| formula | symmetry | case | method | result |
|---|---|---|---|---|
| Sn3GeSi2N8 | Pm | +2% uniaxial strain along [001], other dimensions held | GGA-PBE | strain energy Es 3.473 meV/atom; uniaxial stress (tension positive) 4.225 GPa |
| HfSnSi2O8 | I-4m2 | -1.2% biaxial strain in the (001) plane | GGA-PBEsol | strain energy Es 3.798 meV/atom; avg. in-plane stress (+ = tension) -4.644 GPa |
| rhombohedral I3P | No. 148 | [1-100] axis strained uniaxially by -0.5% | rev-vdW-DF2 | strain energy Es 0.088 meV/atom; uniaxial stress (tension positive) -0.108 GPa |
| W2MoS3Se3 | - | sheet, +2.4% uniaxial strain in its plane, at right angles to a shortest lattice vector | r²SCAN | strain energy Es 6.591 meV/atom; uniaxial stress as force per unit width (positive for tension) 2.890 N/m |